DFT results

Compound  Case  Method  Remark  Metastable transition level (+3/+4) above Ev [eV]
monoclinic HfO2  carbon incorporated on the oxygen sublattice complexed with magnesium incorporated on the hafnium sublattice  DFT (r2SCAN)  the host may rearrange around C_O–Mg_Hf(+4); C_O–Mg_Hf(+4) may not be converged  2.50